r2SCAN+rVV10 run on Rb2Zn2OSeS in Cm (remark: doubtful: it includes the strain energy of another functional's geometry) finished: alloy formation enthalpy from the C2/m parent compounds Rb₂Zn₂OS₂ and Rb₂Zn₂OSe₂ = 4.933 meV/atom